Formula & Space group & Method & Remark & Magnetic moment [Bohr magnetons per atom] \\
\hline
maricite-type AgMgVO$_4$ & - & DFT-r2SCAN & - & 0.0 \\
orthorhombic IrPTe & Pca2$_1$, No. 29 & HSE06+D3 & - & 0.0 \\
trigonal KAc$_2$Te$_3$ & P-3m1, No. 164 & DFT-r2SCAN & - & 0.0 \\
monoclinic zirconium tetrafluoride (ZrF$_4$) & P2$_1$/c, No. 14 & DFT-r2SCAN & - & 0.0 \\
Ra2ScAlO5 & Imma & DFT-r2SCAN & - & 0.0 \\
orthorhombic CoNi$_3$B$_4$ & Amm2, No. 38 & DFT-r2SCAN & - & 0.0 \\
tetragonal ThTcRuP$_2$ & P4/nmm, No. 129 & DFT-r2SCAN & - & 0.0 \\
tetragonal BaCdI$_4$ & P4/nbm, No. 125 & HSE06+D3 & - & 0.0 \\
BiOBr2 & I4/mmm & r2SCAN+rVV10 & - & 0.0 \\
rhombohedral Gd$_3$O$_4$Cl & R-3m, No. 166 & DFT-r2SCAN & the magnetic order is undecided & 0.9 \\
Li2MgPb & Fm-3m & DFT-r2SCAN & - & 0.0 \\
half-Heusler LiMgP & F-43m, No. 216 & r2SCAN+rVV10 & - & 0.0 \\
orthorhombic YZr$_4$Bi & Cmcm, No. 63 & DFT-r2SCAN & - & 0.0 \\
Nd3CuAl5 & Imma & DFT-r2SCAN & 4f moments left out & 0.0 \\
tetragonal CuTcO$_4$ & I-4, No. 82 & r2SCAN+rVV10 & - & 0.0 \\
triclinic YBi$_4$O$_4$Cl$_7$ & P-1, No. 2 & HSE06+D3 & - & 0.0 \\
Pd2PtSn3 & P63/mcm & DFT-r2SCAN & - & 0.0 \\
UCo2GeSi & I4mm & DFT-r2SCAN & - & 0.1 \\
KBiW2O8 & C2/c & DFT-r2SCAN & - & 0.0 \\
rhombohedral Ba$_2$RhI$_2$ & R-3m, No. 166 & vdW-DF3-opt2 & - & 0.0 \\
maldonite (Au$_2$Bi) & - & r2SCAN+rVV10 & - & 0.0 \\
rhombohedral Ca$_3$Cu$_2$Si$_2$ & R-3m, No. 166 & DFT-r2SCAN & - & 0.0 \\
ErCr4Ga4Al4 & I4/mmm & DFT-r2SCAN & 4f moments left out & 0.0 \\
hexagonal NbRe$_{47}$ & P-62m, No. 189 & DFT-r2SCAN & - & 0.0 \\
orthorhombic GdBrCl$_2$ & Cmcm, No. 63 & r2SCAN+rVV10 & the magnetic order is undecided & 1.8 \\
monoclinic Ca$_3$AcCu$_3$Si$_3$ & P2$_1$/m, No. 11 & DFT-r2SCAN & - & 0.0 \\
hexagonal Ba$_2$Au & P6$_3$mc, No. 186 & r2SCAN+rVV10 & - & 0.0 \\
rhombohedral MgAl$_2$Te$_4$ & R-3m, No. 166 & r2SCAN+rVV10 & - & 0.0 \\
Hf2P3Se & P4/nmm & r2SCAN+rVV10 & - & 0.0 \\
C15 CaNi$_2$ & - & DFT-r2SCAN & - & 0.1 \\
NiBe & Pm-3m & DFT-r2SCAN & - & 0.0 \\
RhIn2 & Fddd & DFT-r2SCAN & - & 0.0 \\